Computed values

Crystal	System	Method	Remark	C_Q (e²qQ/h) of ¹¹⁵In [MHz]
amorphous In-Zn-O with In:Zn = 5:1	In atom (bonded to 5 O; 2.87 Å from the defect) at two interstitial H from a split H2 (charge 0; as one H on metal and a hydroxyl; the metals nearest to either H are In at 1.8 Å, Zn at 2.3 Å, Zn at 2.4 Å, In at 2.8 Å and In at 2.8 Å)	HSE06 on r²SCAN geometries	such values missed their lab check, which had only other elements; a learned potential made the glass	-335
amorphous In2O3	In atom (bonded to 5 O at 2.10 to 2.20 Å), pristine, quenched model 6	LAK on r²SCAN geometries	such values missed their lab check, which had only other elements; a learned potential made the glass	-174